First-principles data

non-crystalline Al₂O₃ with 7.2 surface OH groups per square nanometer, reaction GaCl3 → GaCl2* + Cl*, 1.11 nm² cell; HSE06-D3(BJ)//r2SCAN+rVV10 (remark: r2SCAN+rVV10 missed its lab check on barriers; a higher saddle may lie on the way; one patch of a glass that a learned potential made; other bonds change too; the slab has a lower form); TS energy relative to separated reactants: -1.85 eV
bare AlN(10-10), F atom (in F4W; bonded to W; F-W 1.87 Å) of reacted WF6 (split into F4W (on Al and N) and 2 × F (on Al)), coverage 1.08 per nm²; HSE06 ΔSCF on r2SCAN+rVV10 geometries (remark: not checked against measurements; other products may be lower); F 1s BE shift (reference: F attached to W in WF₆ vapor): -4.57 eV
antipolar Pbca-Hf₀.₅Zr₀.₅O₂ with 6.25% of the host cations replaced by yttrium and 1.56% of the oxygen sites left vacant to compensate, stress-free, one quasi-random Hf15Zr15Y2O63 cell; HSE06 on r2SCAN+rVV10 geometries (remark: not checked against measurements); calculated bandgap (counting any defect levels): 5.03 eV
Si substituting for Co at the Σ3 (112)[1-10] symmetric tilt grain boundary in fluorite CoSi2, 0.96 solute atoms per nm²; r2SCAN + Landauer transport (remark: this method missed its lab check on pure metals' clean boundaries; may not be converged); RA_doped − RA_clean: -0.45 fΩ m²; resistance-area product: 1.26 fΩ m²; 1 − T̄ (T̄ = mean electron transmission probability): 50.6 %; Landauer conductance divided by cross-sectional area: 0.4009 ×10¹⁵ S/m²
amorphous InGaZnO4 of low density (5.53 g/cm³), O atom (bonded to 1 Ga and 2 Zn at 1.81 to 1.93 Å), defect-free, quenched sample 8; HSE06 on r2SCAN geometries (remark: such values missed their lab check; a learned potential made the glass); ¹⁷O NMR quadrupolar coupling parameter C_Q: 4.48 MHz
anion dissociation (GaCl₂Br⁻ → GaCl₂⁻ + Br, gas phase); ωB97M-V//ωB97X-D3(BJ) (remark: not checked against measurements); ΔE_diss(0 K): 2.31 eV
reaction Ru(acac)2(CO)2(g) + 3 O2(g) → Ru(s) + 12 CO(g) + 7 H2(g), acac: acetylacetonate; optB88-vdW//rev-vdW-DF2 (remark: this method missed its lab check, putting depositions too far uphill); electronic reaction energy ΔEr: 3.49 eV; Gibbs free energy change at 200 °C for gaseous reactants and products each at 1 bar: -8.90 eV; Gibbs free energy change at 300 °C for gaseous reactants and products each at 1 bar: -11.05 eV; Gibbs free energy change at 400 °C for gaseous reactants and products each at 1 bar: -13.20 eV
missing O atom with 2 H atoms added, near the boundary of amorphous HfO₂ on amorphous In₃GaZn₂O₈, 6.4 Å into the amorphous In3GaZn2O8 from interface 1; DFT-HSE06 (remark: one site in one model; a lower structure may be missing; the passivant doesn't stay bonded at the defect; not checked against measurements); EB (bound if positive) relative to 2 separate interstitial H atoms at 6.3 Å in a-In₃GaZn₂O₈, for EF = E_VBM(a-In₃GaZn₂O₈): -0.67 eV; binding energy (positive if bound) relative to 2 separate atoms of interstitial H 6.3 Å into the amorphous In₃GaZn₂O₈, Fermi level at mid-gap of amorphous In₃GaZn₂O₈: -0.67 eV; interstitial-H binding energy (positive if bound) relative to 2 separate H_i 6.3 Å into amorphous In₃GaZn₂O₈, Fermi energy at the a-In₃GaZn₂O₈ CBM: -0.67 eV